Computed values

With LAK, we obtain for Pb3ZrTi2O9 (P4mm) (remark: doubtful: it includes the strain energy of another functional's geometry) a heat of formation of -2.7 eV/atom.
Calculations on Ni3Au2CuSn6 (P-3m1) with revPBE yield a heat of formation of -0.1 eV/atom.
Calculations on Cr3ReSi4 (R3) with DFT (PBE) (remark: doubtful) yield a heat of formation of -0.3 eV/atom.
Calculations on Cu2SbBr (P3m1) with DFT (PBEsol) yield a heat of formation of 0.0 eV/atom.
Calculations on WPtS2Se2 (C2/m) with rev-vdW-DF2 yield a heat of formation of -0.3 eV/atom.
Calculations on ScInGa2O6 (R3) with rSCAN (remark: doubtful: it includes the strain energy of another functional's geometry) yield a heat of formation of -2.5 eV/atom.
With DFT (PBE), we obtain for Na2Be3S4 (P-6m2) a heat of formation of -0.9 eV/atom.
Calculations on Co2InCrO5 (P63/mmc) with PBE+U yield a heat of formation of -1.6 eV/atom.
Calculations on CsCrOF3 (Pbam) with PBE+U yield a heat of formation of -2.6 eV/atom.
Calculations on Ga7PSb6 (R3m) with PET-OMat-S (machine-learned potential) yield a heat of formation of -0.1 eV/atom.
Calculations on YAu2Tl (Fm-3m) with DFT (PBEsol) yield a heat of formation of -0.6 eV/atom.
Calculations on FeCo2NiB4 (Pm) with DFT (r2SCAN) (remark: doubtful: it includes the strain energy of another functional's geometry) yield a heat of formation of -0.2 eV/atom.